Calculated properties

When the reaction AlH3(N(CH3)3)* → AlH3* + N(CH3)3* on Al/Sc-terminated Al3Sc(111) precovered with 2.5 (MeCp) per nm² (2.03 nm² cell) is calculated with harmonic transition-state theory on r2SCAN+rVV10//rev-vdW-DF2 (remark: the same calculation in rev-vdW-DF2 missed its lab check on clean surfaces' barriers; the surface itself rearranges; the layer rearranges into a higher form than its reference, and a lower one may exist; it may split as it lands; may include a further rebuilding of the surface; may be too fast, as any rise to the separated fragments isn't counted), the log10 of the forward rate constant in s⁻¹ at 200 °C is 6.8, the log10 of the forward rate constant in s⁻¹ at 300 °C is 7.7 and the log10 of the forward rate constant in s⁻¹ at 400 °C is 8.4. We ran RPBE on F diffusion along the coincidence interface of Rh(111) with bcc Ta(110) (matched at 6:5 surface cells, rotated by 19.5°, Ta strained by -0.4% and -2.4%) (remark: the same calculation in r2SCAN missed its lab check; an idealized interface; metastable, as the host can rebuild around the defect; the defect probably lies lower away from the interface) and found that its solute segregation energy from the preferred site in bulk rhodium (negative for binding) is -1.38 eV. When an As vacancy near the interface of Al2O3 on Ga-terminated GaAs(001) (1.7 Å into the GaAs from interface 1, the upper cation-terminated (001) face of GaAs against Al2O3, at a site bonded to 4 Ga) is calculated with HSE06 (remark: one site in one model; the defect moves or rebonds away from this site; this method missed its lab check), the 75As isotropic hyperfine interaction at the main spin-bearing atom, charge state -2 is 188.0 MHz. When substitutional Bi on the Zr site in amorphous ZrB<sub>2</sub> (site-averaged) is calculated with r2SCAN (remark: not checked against measurements; a learned potential made the glass; sites were chosen for an easy hop of the host's atom), the dopant–vacancy pair binding energy, adjacent Zr vacancy, positive if attractive is 0.48 eV, the energy barrier for hopping into an adjacent Zr vacancy is 0.99 eV and the ΔQ relative to Zr self-diffusion (ΔE<sub>m</sub> − E<sub>b</sub>, vacancy mechanism, E<sub>b</sub> > 0 for attraction) is -0.93 eV. When the band of the symmetric Ru-C stretch of CH3 bonded to three Ru (3 modes per cell) at the reacting site after the step AlMe2* → AlMe* + Me* (earlier: AlMe3 monomer dissociates at its bond to Me) on Ru(0001) (clean) (simulation cell of 1.0 nm²) is calculated with PBEsol (remark: one Me had left the Al atom beforehand, which the equation doesn't show; the product may have lower forms), the bond length averaged over the stretching bonds is 2.240 Å. When a surface In atom (bonded to 3 P, and to 2 F of the adsorbate; 2.4 Å below the adsorbate-free surface's top heavy atom) beside reacted ClF3 (split into Cl (on In and P), 2 × F (on In) and F (on P)) on pristine InP (110) facet (adsorbed at an areal density of 0.68/nm²) is calculated with PBEsol ΔSCF on r2SCAN+rVV10 geometries (remark: its lab check passed, but had no case like this; other products may be lower), the In 3d5/2 binding energy shift relative to the substrate peak is 0.14 eV. We ran rev-vdW-DF2 on the O adatom on the mixed Al/Rh-terminated RhAl(110) surface (oxygen coverage of 1.3 nm⁻², most stable position) and found that its height of O relative to the top atomic plane of the clean surface is 1.03 Å, its closest oxygen–aluminum contact distance is 1.81 Å and its Bader charge of the oxygen atom is -1.44 e. When the reaction WF5* → WF4* + F* (further dissociation; following WF6 → WF5* + F*; the grafted W is bonded to three O of the surface) on bare α-Al2O3(0001) (1.37 nm² cell) is calculated with ωB97M-V//r2SCAN+rVV10 (remark: not checked against measurements; the starting surface has a lower form), the Δ<sub>r</sub>E is -0.41 eV and the ΔE<sub>r</sub> (product at best site found) is -1.08 eV. We ran r2SCAN ΔSCF on HSE06 geometries on a Si atom (bonded to 3 O at 1.62 to 1.65 Å and 1 Si at 2.49 Å; 1.3 Å from the defect's centre; 3.8 Å into the amorphous SiO2 from the interface) at an O vacancy (charge 0; 3.9 Å into the amorphous SiO2 from the interface) in a stack of SiO<sub>2</sub> on a 4H-SiC(11-20) substrate (remark: atoms' shifts narrowly missed their lab check; one small model of the interface; the frozen core made Si's shifts 12% too large in test molecules) and found that its Si 2p chemical shift relative to the same atom in the absence of the defect is -0.63 eV. When the dissociation step [Ce(C<sub>6</sub>H<sub>6</sub>O<sub>7</sub>)(H<sub>2</sub>O)<sub>6</sub>]⁺ = [Ce(C<sub>6</sub>H<sub>5</sub>O<sub>7</sub>)(H<sub>2</sub>O)<sub>6</sub>] + H⁺ (aqueous) (ligand, in any protonation state: citrate) is calculated with r2SCAN-D4/SMD//B3LYP-D4 with no outer waters and a literature proton hydration energy (remark: the same calculation in ωB97M-V/SMD missed its lab check; the method's mean absolute error on like measurements is 4.0 log units; Ce's f orbital was held fixed, which can move it by several kJ/mol), the ionisation constant pKa at 25 °C is 3.8. We ran rev-vdW-DF2//r2SCAN+rVV10 on the reaction Ni* + 2 F* + HI(g) → Ni vacancy + NiFI(g) + HF(g) at a top Ni atom (originally bonded to 5 F) on NiF2(110) (1.20 nm² cell) (remark: r2SCAN+rVV10 missed its lab check on which materials etch) and found that its energy of the overall reaction per atom removed is 3.27 eV. We ran LAK on r2SCAN geometries on an O atom (bonded to 1 In and 3 Zn; 3.12 Å from the defect) at an O vacancy (charge +2; the missing O was bonded to 2 In and 2 Zn; nearest metals Zn at 2.2 Å, In at 2.5 Å, In at 2.6 Å, Zn at 2.7 Å and Zn at 3.1 Å) in amorphous In-Zn oxide (In:Zn = 1:2) (remark: such values missed their lab check; a learned potential made the glass) and found that its nuclear quadrupole coupling constant C_Q of ¹⁷O is 2.05 MHz. When Ni_Ga at the P core of the 90° Shockley partial dislocation in gallium phosphide in No. 216 (Burgers vector 1/6⟨112⟩, line along ⟨110⟩, glide plane (111), core structure: glide set, with the double-period reconstruction, one defect per 15.4 Å of line) is calculated with r2SCAN, the Ni nearest-neighbour distance at the dislocation core (q = -2) is 2.18 Å, the Loewdin partial charge of the nickel atom at the dislocation core, for overall defect charge -2 is 0.62 e, the Hirshfeld-projected atomic moment of nickel at the dislocation core for defect charge -2 is 0.63 μ_B, the separation between the most favourable binding site and the centre of the dislocation core in charge state -2 is 0.8 Å and the Voronoi excess volume, before segregation, of its most favourable core site at charge -2 is 4.0 %. When an Ge atom dissolved interstitially in amorphous Mo<sub>2</sub>C (geometry-optimized from the largest cavities, site average) is calculated with RPBE on r2SCAN geometries (remark: the same calculation in r2SCAN missed its lab check; a learned potential made the glass; some hops end in hardly any well; some hops don't start from their lowest state; single hops understate the barrier to diffusion), the smallest single-jump activation barrier is 1.77 eV and the E<sub>sol</sub> at the saddle point of the easiest hop, referenced to bulk Ge is 2.98 eV. We ran r2SCAN on HSE06 geometries on the (O<sub>N</sub> + Si<sub>N</sub>) complex in beta-silicon nitride (charge -1, spin 1/2, on the N site with 3 Si at a mean 1.74 Å and the N site with 3 Si at a mean 1.74 Å, about C1 symmetry, nucleus: Si with 3 N at 1.74 to 1.78 Å and 1 Si at 2.19 Å, 4.72 Å from the atom with the most spin) and found that its spin-up minus spin-down electron count in the atom's Voronoi cell is 0.127 electrons. We ran r2SCAN on an O atom (bonded to 3 In and 1 Zn; 3.51 Å from the defect) at interstitial H (charge +1; as a hydroxyl; nearest metals Ga at 2.5 Å, In at 2.6 Å, In at 2.7 Å, Ga at 2.9 Å and Zn at 3.0 Å) in amorphous phase of In-Ga-Zn-O with 1:1:2 cation stoichiometry (remark: such values missed their lab check; a learned potential made the glass) and found that its nuclear quadrupole coupling constant C_Q of ¹⁷O is -2.43 MHz and its η<sub>Q</sub> is 0.74. When an N atom (in C6H18N3Ti; bonded to 2 C and Ti, and to Zr of the surface; one of 2 alike) of the adsorbed product of the step O-H* + Ti(NMe2)4 → O-Ti(NMe2)3* + HNMe2 on OH-terminated m-ZrO<sub>2</sub>(-111) (4.5 bridging OH nm⁻²) (adsorbed at an areal density of 0.75/nm²) is calculated with r2SCAN on r2SCAN+rVV10 geometries (remark: the product may have lower forms), the Bader charge on N in the ground state is -1.28 e, the Bader atomic charge q(N) in the core-hole final state, hole charge counted is -1.21 e, the ΔN<sub>Bader</sub> of the adsorbate (core-hole state minus ground state, overestimates charge transfer) is 0.23 and the initial-state N 1s CLS range over like atoms (max − min) is 0.12 eV. We ran r2SCAN molecular dynamics on one impact of a neutral 50 eV Ar atom on Si(111) functionalized with CH<sub>3</sub> at one per top Si atom (normal incidence, trajectory passing 1.03 Å from a H atom 2.3 Å above the top and 1.30 Å from a H atom 2.3 Å above the top, slab at 0 K, depth measured down from the host's highest atom, negative above it) (remark: one trajectory, not a mean) and found that its total kinetic energy of the slab atoms after 0.8 fs is 0.00 eV, its total kinetic energy of the slab atoms after 5 fs is 0.00 eV, its total kinetic energy of the slab atoms after 9.2 fs is 0.06 eV, its total kinetic energy of the slab atoms after 13.5 fs is 0.90 eV, its total kinetic energy of the slab atoms after 18 fs is 3.14 eV and its total kinetic energy of the slab atoms after 22.7 fs is 5.79 eV. When a Zn atom (with a share of the trapped electrons; neighbours O at 1.97, 2.00 and 2.04 Å; nearest metal In at 2.56 Å; 4.96 Å from the defect) at interstitial H (charge -1; as a hydroxyl; nearest metals Zn at 2.6 Å, In at 2.9 Å, In at 2.9 Å, Ga at 3.0 Å and In at 3.1 Å) in amorphous phase of In-Ga-Zn-O with 3:1:1 cation stoichiometry is calculated with HSE06 ΔSCF on r2SCAN geometries (remark: not checked against measurements; a learned potential made the glass; it may ionize in a larger cell; metals trap two of the electrons, and in HSE06 such forms are almost never as stable as charge +1; without the cell's charged background, about 0.2 eV higher per unit of positive charge), the Zn 2p XPS binding energy shift vs. the mean over Zn atoms in the defect-free film is -0.18 eV. When the perovskite polymorph of GdScO<sub>3</sub> (coherent (110) layer, biaxial misfit strain u<sub>m</sub> = +2%, Pnma phase) is calculated with r2SCAN+rVV10 (remark: not checked against measurements), the average Gd–ligand bond length is 2.352 Å, the shortest Gd bond length is 2.248 Å, the effective number of neighbours coordinating gadolinium is 5.9, the maximum displacement of gadolinium atoms from their ideal sites is 0.37 Å, the average Sc–ligand bond length is 2.099 Å and the shortest Sc bond length is 2.073 Å. When SiH2(NHtBu)2 adsorbed on a free monolayer of WS2 (molecular adsorption, coverage 0.72 nm⁻²) is calculated with ωB97M-V//r2SCAN+rVV10 (remark: not checked against measurements), the adsorption energy (negative if bound) is -0.81 eV. When the reaction Se-Se + HF → Se-F + H-Se of one molecule with one Se-Se bond in As<sub>2</sub>Se<sub>3</sub> glass (at one 2.33 Å bond picked as typical, with the attacked Se bonded to 1 Se and 1 As, and the leaving Se to 1 Se and 1 As at an angle of 103° to the bond, before the molecule comes) is calculated with r2SCAN+rVV10 (remark: a learned potential made the glass), the Bader atomic charge Q of the attacked selenium centre is -0.19 e and the Bader charge q(Se) of the leaving atom is -0.14 e. When a single Mn atom adsorbed on clean NiAl(110) is calculated with RPBE (remark: the same calculation in r2SCAN+rVV10 missed its lab check on metal adatoms), the energy change on adsorbing an isolated atom on the surface (negative if bound) is -2.318 eV. We ran PBEsol (partly with r2SCAN force constants) + T-matrix and Boltzmann transport on Ru on Al's site in wurtzite AlN in P63mc (charge -2, 3 unpaired electrons, no free-carrier scattering, 1e20 defects/cm³, averaged over directions) (remark: the same calculation in r2SCAN missed its lab check on dopants that give free carriers; the defect's scattering is probably a little low; leaves out scattering by the defect's spin or reorientation) and found that its phonon thermal conductivity at 300 K with defect-induced force-constant changes but no mass difference is 134 W m-1 K-1. We ran r2SCAN on a Ga<sub>N</sub> center in TiTaN<sub>2</sub> in No. 141 (chemically ordered alloy) and found that its net Bader charge of gallium is -1.20 e, its magnetic moment on the Ga atom is 0 μ_B, its V<sub>rel</sub> is 14.5 Å^3, its nearest Ga–Ti separation is 2.31 Å, its nearest Ga–Ta separation is 2.38 Å and its nearest Ga–N separation is 2.95 Å. When the dissociation of adsorbed CH<sub>3</sub>CH<sub>2</sub>I into adsorbed CH<sub>3</sub>CHI and H on CO-precovered Rh(111) (9.9 CO per nm²) (A = 1.01 nm²) is calculated with optB88-vdW//rev-vdW-DF2 (remark: the same calculation in rev-vdW-DF2 missed its lab check on clean surfaces' barriers; the clean surface's value is doubtful), the ΔE<sub>TS</sub> relative to the clean surface (gas-phase reference for both) is 1.34 eV. We ran rev-vdW-DF2//r2SCAN+rVV10 on the reaction SiCl4 → SiCl3* + Cl* (dissociative adsorption) on bare Al(111) (1.10 nm² cell) (remark: not checked against measurements) and found that its adsorption energy prior to reaction, negative for binding is -0.37 eV, its reaction energy with the separated reactants as the zero of energy, to the product is -1.19 eV and its reaction energy at the most stable site found, from separated reactants to product is -1.23 eV. We ran r2SCAN+rVV10 with HSE06 band edges on an Au<sub>Mo</sub> center in alpha-molybdenum trioxide in No. 62 and found that its ZPL of the conduction-band-to-defect transition (initial charge state +1) is 2.20 eV, its E<sub>rel</sub> (e⁻ capture at q = +1) is 0.76 eV, its avg. phonon energy (e⁻ capture at q = +1) is 67 meV, its Huang–Rhys factor S (lower bound, electron capture, q = +1) is 11.5, its classical electron capture barrier for charge state +1 is 0.68 eV and its full width at half maximum of the emission band at 300 K for electron capture at charge +1 is 0.57 eV. We ran r2SCAN with semicore states on a Ga atom (bonded to 5 O at 1.87 to 2.04 Å) in amorphous In-Ga-Zn oxide (In:Ga:Zn = 1:4:1) (defect-free, quenched sample 5) (remark: such values missed their lab check; a learned potential made the glass) and found that its ⁷¹Ga quadrupolar coupling constant C_Q is 4.1 MHz. When the band of the O-H stretch of hydrogen-bonded OH bonded to Al and Si (one mode per cell) at the reacting site after the step O-SiMe3* + AlMe3 → O-AlMe2* + SiMe4 (earlier: SiMe3(NMe2) binds at O-H and loses NMe2 as HNMe2) on low-cristobalite SiO<sub>2</sub>(101) (single-silanol coverage: 4.9 nm⁻²) (simulation cell of 1.6 nm²) is calculated with PBEsol (remark: not checked against measurements; the product may have lower forms; rough, from few k-points), the integrated IR absorption intensity per cell, summed over both in-plane polarisations is 970 km/mol. When a single GaSe-type AlSe layer on a single ZrS<sub>2</sub> layer in antiparallel orientation and AbC AccA registry (stacking order: bottom → top, anions: uppercase, in-plane lattices: strained to match) is calculated with optB86b-vdW (remark: not checked against measurements), the vacuum-aligned VBM (upper-side vacuum) is -6.009 eV and the conduction-band minimum (CBM) measured from the upper-surface vacuum level is -5.314 eV. We ran r2SCAN ΔSCF on r2SCAN+rVV10 geometries on a C atom (bonded to 3 H and N; one of 8 alike) of intact adsorbed Ta(NMe2)5 on bare C54-phase TiSi<sub>2</sub>(001) (adsorbed at an areal density of 0.64/nm²) (remark: its lab check passed, but had no case like this; the thin slab distorts; the surface is metastable, as it has a lower form; at best metastable, as a reacted form is lower; the hole is probably overscreened in this small cell) and found that its C 1s binding energy (referenced to the Fermi level, calibrated to one measured line) is 285.84 eV.